formula  symmetry  case  method  remark  result
PtNiGeSi  Pm  -  GGA-PBEsol  -  N(E) within ~0.2 eV of EF 0.363 states/eV per atom
trigonal NbS₂  P3̄m1, no. 164  P = 8 GPa  GGA-PBEsol  -  N(E) within ~0.2 eV of EF 0.464 states/eV per atom; ⟨vF⟩ 5.636 10⁵ m/s
tetragonal NiTiSi₂  P4/mmm, no. 123  uniaxially strained by +3% along [001]  GGA-PBEsol  -  N(E) within ~0.2 eV of EF 0.504 states/eV per atom; energy relative to the unstrained structure 7.351 meV atom⁻¹; uniaxial normal stress (compression negative) 6.295 GPa
tetragonal Ni₃Co₄Mn  P4̄m2, no. 115  uniaxially strained by +1% along [001]  GGA-PBEsol  -  N(E) within ~0.2 eV of EF 0.979 states/eV per atom; spin polarisation in the vicinity of the Fermi level -34.09 %; highest spin magnetic moment among all atomic sites 3.041 μB; energy relative to the unstrained structure 0.509 meV atom⁻¹; uniaxial normal stress (compression negative) 1.609 GPa
rhombohedral ordered Cd₀.₈Zn₀.₂O  R3̄m, no. 166  -  PW91  doubtful  N(E) within ~0.2 eV of EF 0.025 states/eV per atom
RuNiPtAl2  I4mm  -  GGA-PBEsol  -  N(E) within ~0.2 eV of EF 1.166 states/eV per atom
trigonal LaMn₂SbBi  P3m1, no. 156  -  GGA-PBE  -  N(E) within ~0.2 eV of EF 0.594 states/eV per atom; spin polarisation in the vicinity of the Fermi level 6.87 %; highest spin magnetic moment among all atomic sites 3.486 μB
trigonal Ni₂Ge₃  P3̄m1, no. 164  -  revPBE  -  N(E) within ~0.2 eV of EF 0.566 states/eV per atom
karelianite (V₂O₃)  -  -  revTPSS  doubtful  N(E) within ~0.2 eV of EF 0.264 states/eV per atom; spin polarisation in the vicinity of the Fermi level 38.53 %
WO2  P42/mnm  on the lattice of HfO2  r²SCAN  -  N(E) within ~0.2 eV of EF 0.823 states/eV per atom
CoB  Pnma  +2% uniaxial strain along [100]  r²SCAN  doubtful  N(E) within ~0.2 eV of EF 0.209 states/eV per atom
orthorhombic Se  Pbam, no. 55  -  GGA-PBEsol  doubtful  N(E) within ~0.2 eV of EF 0.502 states/eV per atom; ⟨vF⟩ 10.73 10⁵ m/s
cubic ZrTe  Fm3̄m, no. 225  -  GGA-PBE  -  N(E) within ~0.2 eV of EF 0.949 states/eV per atom
TiMnGa2  Cmmm  +2.25% biaxial strain in the (001) plane  GGA-PBE  -  N(E) within ~0.2 eV of EF 0.685 states/eV per atom; spin polarisation in the vicinity of the Fermi level 8.37 %; highest spin magnetic moment among all atomic sites 2.560 μB
tetragonal SnHfTe₄  P4/mmm, no. 123  P = 1 GPa  r2SCAN+rVV10  -  N(E) within ~0.2 eV of EF 0.558 states/eV per atom
orthorhombic ordered Sn₀.₂₅Si₀.₂₅Ge₀.₅  Fmm2, no. 42  biaxial ε∥ = +2%, (001) plane  optB88-vdW  -  N(E) within ~0.2 eV of EF 0.077 states/eV per atom; energy relative to the unstrained structure 6.321 meV atom⁻¹; mean in-plane stress (negative in compression) 1.707 GPa